Calculated properties

We ran r2SCAN, for the best-conducting or the mean polarisation on Sr<sub>3</sub>Hg<sub>2</sub>H<sub>4</sub> (I4/mmm) (remark: above a zero of ε1 at 1.00 eV that is too damped to count) and found that its energy of the lowest plasmon for the best-conducting or the mean polarisation is 2.42 eV. When Ag2AlO2 (P-3m1) is calculated with r2SCAN, for the best-conducting or the mean polarisation (remark: above a zero of ε1 at 0.83 eV that is too damped to count), the energy of the lowest plasmon for the best-conducting or the mean polarisation is 22.65 eV. When Ca<sub>4</sub>BiO<sub>3</sub> (P6<sub>3</sub>/mmc) is calculated with r2SCAN, for the best-conducting or the mean polarisation, the energy of the lowest plasmon for the best-conducting or the mean polarisation is 2.99 eV. We ran r2SCAN+rVV10, for the best-conducting or the mean polarisation on Sr<sub>7</sub>LaBi<sub>6</sub>Br<sub>2</sub> (P4/mmm) (remark: above a zero of ε1 at 1.37 eV that is too damped to count) and found that its energy of the lowest plasmon for the best-conducting or the mean polarisation is 8.45 eV.